Computed values

r2SCAN meta-GGA predicts that a Zr substitutional on Ga paired with a Be substitutional on Ga (ZrGa–BeGa) in beta-gallium oxide (net charge 0, at one Ga lattice position having 4 O atoms 1.84 to 1.87 Å away and another having 6 O atoms 1.94 to 2.08 Å away) (remark: such values missed their lab check, which had only other elements) has an initial-state Ga 2p binding-energy shift from the perfect crystal (one atom 4.7 Å from the defect's centre) of -0.15 eV.